Simulation summary

C5H4N2O3S2 (P-1) by r²SCAN+rVV10 => computed smallest valence-to-conduction band gap at the same k-point 2.500 eV
Sc3BiTe2 (Immm, no. 71) by PET-OMAD-S (machine-learned potential) => V/N 24.9 Å³ per atom
Ta3Hf4 (I4/mmm) by DFT-PBEsol => min. optical phonon freq. at Γ (imag. as negative) 48.26 cm⁻¹
PtFe4Ni3 (C2, no. 5) by PET-OMat-S (machine-learned potential) => B0 163 GPa
Sr3WO6 (C2/m, no. 12) by GW (G0W0 from HSE06) => computed smallest valence-to-conduction band gap at the same k-point 5.267 eV, optical transition energy (median) 10.40 eV
Fe5Ga2Al (I4/mmm), no spin by PBEsol+SOC => density of electronic states g(E) within roughly 0.2 eV on either side of the Fermi level 1.596 states/eV per atom, E − EFM (reference started ferromagnetic) 121.3 meV per Fe atom
In4PSb3 (I-42m, no. 121) by DFT-r2SCAN => formation energy -0.26 eV/atom
C2H6Br5SeTa (Cmc2_1, no. 36) by r²SCAN+D3(BJ) => V/N 19.8 Å³ per atom